DFT results

According to HSE06+SOC, hole carriers in delta′-strontium metasilicate (space group P2₁/c, no. 14) (remark: The holes are so heavy that they may hop rather than move in bands, which the calculation assumes) has a Seebeck coefficient at 300 K and a carrier concentration of 1e+18 cm⁻³ of 747 μV K⁻¹, a Seebeck coefficient at 300 K and a carrier concentration of 1e+19 cm⁻³ of 548 μV K⁻¹, a Seebeck coefficient at 300 K and a carrier concentration of 1e+20 cm⁻³ of 350 μV K⁻¹ and a Seebeck coefficient at 300 K and a carrier concentration of 1e+21 cm⁻³ of 151 μV K⁻¹.

At the r2SCAN+SOC level, electron transport in monoclinic MoAl₃ (space group C2/m, no. 12) (remark: The undoped crystal's own electrons and holes change the coefficient by 10 μV/K or more up to 10¹⁹ per cm³ at 300 K, up to 10²⁰ at 600 K and up to 10²⁰ at 900 K, and the second set's often at heavier doping and lower temperature too. Those values hang on the overlap, and on giving electrons and holes the same relaxation time. HSE06 gives these bands a gap of 0.09 eV) shows a Seebeck coefficient at 300 K and a carrier concentration of 1e+18 cm⁻³ of -18 μV K⁻¹, a Seebeck coefficient at 300 K and a carrier concentration of 1e+19 cm⁻³ of -31 μV K⁻¹, a Seebeck coefficient at 300 K and a carrier concentration of 1e+20 cm⁻³ of -58 μV K⁻¹ and a Seebeck coefficient at 300 K and a carrier concentration of 1e+21 cm⁻³ of -48 μV K⁻¹.